DFT results

* monoclinic HfO2 (No. 14), point defect Au_i, defect charge of +3: r²SCAN q_Bader(O) for one atom 3.3 Å from the defect center -1.35 e, O Bader charge averaged over 2 atoms located 4.5 Å from the center of the defect -1.32 e